HSE06 run on interstitial H near the interface of SiO2 on Si(001) (model 2), 7.0 Å into the Si from interface 2, bonded to 2 Si at charge +1, bonded to 1 Si at charge -1 (remark: one site in one model) finished: net spin magnetic moment in charge state +1 = 0.00 Bohr magnetons, closest-neighbor bond length of the H atom, to Si, charge state +1 = 1.595 angstrom, q_IAO(H), charge state +1 = -0.14 e
r2SCAN run on single Sn impurity in hydrogenated a-SiC with 42% H, charge state q = +1, lowest-energy site per supercell, averaged over supercells (remark: the glass is a bond-switching model) finished: net spin moment = 1 Bohr magnetons
HSE06 run on gallium on the hafnium site near the interface of a-HfO₂ on a-InGa₃Zn₂O₈, 6-coordinated site (all O) in amorphous HfO₂, 1.5 Å away from interface 2 (remark: one site in one model) finished: net spin magnetic moment in charge state -1 = 0.00 Bohr magnetons, closest-neighbor bond length of the Ga atom, to O, charge state -1 = 1.924 angstrom, q_IAO(Ga), charge state -1 = 1.04 e
HSE06 run on N_O with added F near the a-SiO₂/a-InGaZnO₄ interface, 3.0 Å deep in a-InGaZnO₄, measured from interface 1 (remark: one site in one model; its depth differs with its charge) finished: net spin magnetic moment in charge state +2 = 2 Bohr magnetons, Hirshfeld spin on the main spin-bearing atom, N, q = +2 = 1.04 Bohr magnetons